* antipolar Pbca phase of Hf₀.₅Zr₀.₅O₂ with Ca substituted on 6.25% of the cation sites and 3.12% of the O sites vacant for charge compensation, clamped to the polar phase's (111) plane at +2% biaxial strain, in its own lowest orientation, one quasi-random Hf15Zr15Ca2O62 cell: r2SCAN+rVV10 effective coordination number of oxygen 3.4, average length of bonds to O 2.150 angstrom
* non-crystalline In–Ga–Zn oxide with [In]:[Ga]:[Zn] = 5:1:3, O atom (neighbours Zn at 1.98 Å (which has 4 O), In at 2.10 Å (5 O), In at 2.26 Å (5 O), In at 2.28 Å (5 O)), defect-free, quenched sample 5, 1 eV broadening, energy scale calibrated to ZnO's measured peak: r2SCAN with a full core hole (remark: not checked against measurements; a learned potential made the glass) maximum cross-section σ_max of the 1st of 2 O K-edge absorption peaks 1.15 Mb, σ_peak (O K-edge, 2nd of 2 peaks) 0.70 Mb
* phosphosilicate glass with one P to eight Si (modelled as Si32P4O74), one Kr atom, at one cell's bottleneck, in a ring of 9 Si, 1 P and 10 O atoms, centred 1.37 Å from the nearest atom of the undisturbed glass, closest contact Kr to O 2.73 Å, at the transition state: r2SCAN+rVV10 (remark: the glass is a bond-switching model) ω_harm of the guest (highest mode, fixed host) 160 cm^-1, ω_harm of the guest (2nd highest mode, fixed host) 110 cm^-1
* rutile TiO2 (P42/mnm), Re on Ti's site, charge 0, spin 3/2, about D2h symmetry, nucleus: Ti with 6 O at 1.93 to 1.99 Å, 3.57 Å from the atom with the most spin, mean of 4 alike: r2SCAN on HSE06 geometries (remark: not checked against measurements) nuclear quadrupole coupling constant C_Q of ⁴⁷Ti -14.5 MHz
* H_i close to the Ge(001)–HfO₂ boundary, 5.3 Å into the Ge from interface 2, the lower (001) face of Ge against HfO2, bonded to 2 Ge at charge +1, bonded to 1 Ge at charge -1: HSE06 (remark: one site in one model; a metastable level; its depth differs with its charge; this method missed its lab check; includes rebonding) optical (vertical) transition level ε_opt(+1→0) above the valence band edge of Ge 0.76 eV, E(q = 0, geometry of q = +1) − E(q = 0, relaxed geometry) 0.12 eV, optical (vertical) transition level ε_opt(0→+1) above the valence band edge of Ge 0.38 eV, E(q = +1, geometry of q = 0) − E(q = +1, relaxed geometry) 0.26 eV, ΔQ = (Σ m_i ΔR_i²)^½ between charge states +1 and 0 20.3 amu^½ Å
* Si₂N₂O (Cmc2₁), pair made of a F-for-O substitution and an Al-for-Si substitution (F_O–Al_Si), charge 0, atom: Al with 3 N at 1.79 to 1.80 Å and 1 F at 1.83 Å, part of the defect: PBEsol ΔSCF on r2SCAN geometries (remark: such values missed their lab check, which had only other elements) Al 2p XPS chemical shift vs. Al on the Si site (q = -1) 1.55 eV
* SiH₂I adsorbed on the Si-terminated NbSi₂(10-12) surface precovered with 13.7 Si atoms/nm², 1.53 nm² cell: optB88-vdW//rev-vdW-DF2 (remark: the same calculation in rev-vdW-DF2 missed its lab check on clean surfaces; a bond is so stretched that an adsorbate may be little more than its pieces; the layer has a lower arrangement that the search missed; the clean surface was searched harder than the layer) change in E_ads with respect to the pristine surface (positive = less strongly bound) 0.16 eV
* cubic Y₂O₃, Zn-for-Y substitution (Zn_Y), charge -2, spin 1/2, on the Y site with 6 O at a mean 2.28 Å, about C1 symmetry, nucleus: Y with 6 O at 2.29 to 2.32 Å, 3.12 Å from the atom with the most spin: HSE06 (remark: this charge is never the stable one) ∫(ρ↑ − ρ↓) dV over the atom's Voronoi cell 0.090 electrons, l = 0 projected spin population in the atom's PAW sphere 0.006 electrons, p-orbital spin population in the atom's PAW sphere 0.013 electrons, d-orbital spin population in the atom's PAW sphere 0.055 electrons, f-electron spin density integrated over the atomic PAW sphere 0.003 electrons
* freestanding 1L h-BN, recoil ejection of N from the surface, kick 25° from the outward normal at a random open azimuth to the N atom, which has 3 N-B bonds to the surface and is outermost, 4.06 nm² cell at 0 K: HSE06 on r2SCAN geometries (remark: not checked against measurements) unrelaxed removal energy of neutral N (all atoms fixed) 13.44 eV
* O vacancy in amorphous In–Ga–O with a cation ratio In:Ga of 3:1, 180-atom sample no. 6: DD-PBE0 + transition-state theory with r2SCAN prefactors (remark: a learned potential made the glass; not checked against measurements; corrected for the glass's own relaxation) log10 defect diffusivity (cm²/s), 200 °C, E_F at conduction band minimum, trapping at q = 0 -14.2
* monoclinic HfO₂, pair made of a vacant O site and a Si-for-Hf substitution (Va_O–Si_Hf), on the O site with 3 Hf neighbours at a mean 2.08 Å, net spin 0 μB at charge 0 and 1 μB at charge -1: DD-r2SCAN + one-dimensional multiphonon theory with HSE06 coupling (remark: one vibration describes it poorly; the carrier changes its orbital on the way; from an extrapolated curve; near or past the s-wave limit, so it only shows fast capture; such values missed their lab check badly, and real capture can be far faster) electron-capture cross section of the 0 charge state at 300 K, direct multiphonon process 6.1e-14 cm²
* MgO (Fm-3m), Rh-for-Mg substitution (Rh_Mg), charge +2, spin 1/2, about D4h symmetry, nucleus: O with 1 Rh at 2.04 Å and 5 Mg at 2.13 to 2.22 Å, 2.04 Å from the atom with the most spin, mean of 2 alike: PBEsol on HSE06 geometries ¹⁷O isotropic hyperfine coupling constant -0.66 MHz, anisotropic ¹⁷O hyperfine coupling constant b (A∥ = a + 2b) 0.36 MHz, quadrupolar coupling constant χ of oxygen-17 -5.79 MHz, ∫(ρ↑ − ρ↓) dV over the atom's Voronoi cell -0.007 electrons
* amorphous In-Zn oxide (In:Zn = 5:1), In atom (bonded to 6 O; 3.71 Å from the defect) at an O vacancy (charge +2; the missing O was bonded to 3 In; nearest metals In at 1.9 Å, In at 2.1 Å, In at 3.0 Å, In at 3.6 Å and In at 3.7 Å): HSE06 on r2SCAN geometries (remark: such values missed their lab check, which had only other elements; a learned potential made the glass; includes a lasting rearrangement of the glass) ¹¹⁵In quadrupole coupling C_Q (eQV_zz/h) 268 MHz
* wurtzite BeO (P63mc), As on O's site, neutral, 1 unpaired electron, 1e20 defects/cm³, 300 K, relaxation-time approximation: r2SCAN + T-matrix and Boltzmann transport (remark: this method missed its lab check; leaves out scattering by the defect's spin or reorientation) frequency up to which the spectral thermal conductivity integrates to 50% of κ_lat 10 THz, phonon mean-free-path threshold below which 50% of heat conduction occurs 29 nm
* aqueous [Ti(C2H5O7P2)(OH)(H2O)3]⁻, octahedral, doublet, ligand bound by 2 phosphoryl O, protonated at alcohol O and phosphoryl O; ligand, in any protonation state: 1-hydroxyethane-1,1-diphosphonate: ωB97M-V/SMD//B3LYP-D4 with no outer waters intrinsic atomic orbital (IAO) charge of the Ti atom 1.35 e, total IAO partial charge on 1-hydroxyethane-1,1-diphosphonate -2.24 e, IAO partial charge of the OH ligand -0.45 e, mean net charge per inner-sphere water molecule in the intrinsic atomic orbital basis 0.11 e, net atomic charge of the most positive H from IAO population analysis 0.433 e, atomic spin population of titanium 0.98
* In-Zn-O in the amorphous phase (In:Zn at. ratio 1:3), Zn atom (bonded to 4 O; 3.87 Å from the defect) at an O vacancy (charge 0; the missing O was bonded to 1 In and 3 Zn; nearest metals In at 1.7 Å, Zn at 1.8 Å, Zn at 2.1 Å, Zn at 2.5 Å and In at 3.3 Å): r2SCAN (remark: such values missed their lab check; a learned potential made the glass; it may ionize in a larger cell; the sign means little, as η is near 1) ⁶⁷Zn quadrupolar coupling constant C_Q 26.0 MHz, quadrupolar asymmetry parameter η_Q 0.98
* wurtzite AlN, pair made of a Ga-for-Al substitution and a C-for-N substitution (Ga_Al–C_N), charge 0, spin 1/2, about C1 symmetry, nucleus: Al with 3 N at 1.87 to 1.89 Å and 1 C at 2.04 Å, 2.04 Å from the atom with the most spin: r2SCAN on HSE06 geometries ²⁷Al quadrupolar coupling constant 9.59 MHz, ∫(ρ↑ − ρ↓) dV over the atom's Voronoi cell 0.083 electrons
* an extra He atom in amorphous Ru50Ta50, mean over cells, no tunneling: PBEsol + harmonic transition-state theory on rescaled r2SCAN geometries and vibrations (remark: not checked against measurements; a site's energy may be too low, if the glass itself settled; for H in metallic glasses such barriers are mostly above the measured ones; a learned potential made the glass; may be off by several orders of magnitude) lg(D/(m²·s⁻¹)) at 25 °C -27.5, lg(D/(m²·s⁻¹)) at 100 °C -23.2, lg(D/(m²·s⁻¹)) at 400 °C -15.6
* HfSiO₄ (I4₁/amd), pair made of a vacant Si site and a Ti-for-Hf substitution (Va_Si–Ti_Hf), charge -3, spin 1/2, about Cs symmetry, nucleus: O with 2 Hf at 2.05 to 2.12 Å and 1 O at 2.21 Å, with the most spin: HSE06 smallest-magnitude principal value of the ¹⁷O hyperfine tensor 64.4 MHz, principal component of A(¹⁷O) with the second-largest magnitude 66.7 MHz, oxygen-17 hyperfine interaction tensor eigenvalue farthest from zero -326 MHz, core-polarisation term of the isotropic ¹⁷O HFCC 112 MHz
* Ir(CH₂CHCH₂)₃* → Ir(CH₂CHCH₂)₂(CH₂CHCH)* + H* on Ir(111): rev-vdW-DF2 (remark: this method missed its lab check) forward activation barrier from the adsorbed reactant 0.21 eV, transition-state energy referenced to the vapour-phase reactant -1.14 eV
* dissociation of adsorbed SiH₃N(CH₃)₂ into adsorbed SiH₂N(CH₃)₂ and adsorbed H on the Si-terminated (011) surface of MnP-type RhSi (b < a < c setting) precovered with 10.1 F per nm², 1.58 nm² cell: harmonic transition-state theory on rev-vdW-DF2 (remark: this method missed its lab check on clean surfaces' barriers; the surface itself rearranges; the layer rearranges into a lower form than its reference; it may split as it lands; the layer has a lower arrangement that the search missed; counts from the reactant's rearranged layer; may include a further rebuilding of the surface; may be too fast, as any rise to the separated fragments isn't counted) log10 of the forward rate coefficient in s⁻¹ at 200 °C 11.0, log10 of the forward rate coefficient in s⁻¹ at 300 °C 11.3, log10 of the forward rate coefficient in s⁻¹ at 400 °C 11.5
* non-crystalline In–Ga–Zn oxide with [In]:[Ga]:[Zn] = 5:1:6, O vacancy with one H 3.5 Å away (charge 0; as H on metal; the missing O was bonded to 3 In; the metals nearest to the vacant site are In at 2.0 Å, In at 2.3 Å, In at 2.5 Å, In at 2.8 Å and Zn at 3.4 Å): r2SCAN (remark: not checked against measurements; a learned potential made the glass; it may ionize in a larger cell; this form is never the stable one in HSE06) root-mean-square width of the entire electron spin resonance spectrum arising from indium, gallium and hydrogen hyperfine interactions 290.2 mT, rms EPR linewidth ΔB_rms (whole pattern, In, Ga and H hyperfine structure, top-contributing nucleus left out) 21.6 mT, spin participation number divided by the number of atoms in the cell (N ≈ 160) 0.059
* gaseous GeMe2(iPr), name: isopropyldimethylgermanium: binary-encounter-Bethe (BEB) theory on G0W0 levels//ωB97X-D3(BJ) (remark: not checked against measurements) total ionisation cross section σ_ion for 50 eV electrons 19.1 Å², total ionisation cross section σ_ion for 70 eV electrons 19.8 Å², total ionisation cross section σ_ion for 100 eV electrons 18.8 Å², total ionisation cross section σ_ion for 200 eV electrons 14.4 Å², total ionisation cross section σ_ion for 500 eV electrons 8.24 Å², total ionisation cross section σ_ion for 1000 eV electrons 4.94 Å²
* B/P co-doped amorphous silica (3 B and 2 P per 14 Si, Si₂₈B₆P₄O₇₅ supercell), reaction B-O + H2S → B-SH + H-O of one molecule with one B-O bond, at one 1.37 Å bond picked for a low transition state, with the attacked B bonded to 3 O, and the leaving O to 1 B and 1 Si at an angle of 127° to the bond, in the product: r2SCAN+rVV10 (remark: the glass is a bond-switching model) Bader charge on B at the site of attack 2.24 e, Bader charge on the leaving O atom -1.48 e, Bader charge on the S atom of the molecule -0.59 e, q_Bader(transferred H) 0.67 e